First-principles data

[r2SCAN] low-density a-InGaZnO4 (ρ = 5.53 g/cm³), 24 Ga atoms, defect-free, quenched sample 3 (remark: not checked against measurements; a learned potential made the glass): site-to-site standard deviation of the initial-state gallium 1s core-level shift = 0.26 eV, minimum initial-state Ga 1s binding energy shift relative to the mean = -0.68 eV, maximum ΔEB(Ga 1s) (initial-state, relative to the atoms' mean) = 0.46 eV
[r2SCAN] non-crystalline In–Ga–Zn oxide with [In]:[Ga]:[Zn] = 2:1:1, 18 Ga atoms, defect-free, quenched sample 2 (remark: not checked against measurements; a learned potential made the glass): site-to-site standard deviation of the initial-state gallium 1s core-level shift = 0.23 eV, minimum initial-state Ga 1s binding energy shift relative to the mean = -0.39 eV, maximum ΔEB(Ga 1s) (initial-state, relative to the atoms' mean) = 0.35 eV
[r2SCAN] non-crystalline In–Ga–Zn oxide with [In]:[Ga]:[Zn] = 5:1:6, 6 Ga atoms, defect-free, quenched sample 1 (remark: not checked against measurements; a learned potential made the glass): site-to-site standard deviation of the initial-state gallium 1s core-level shift = 0.27 eV, minimum initial-state Ga 1s binding energy shift relative to the mean = -0.49 eV, maximum ΔEB(Ga 1s) (initial-state, relative to the atoms' mean) = 0.32 eV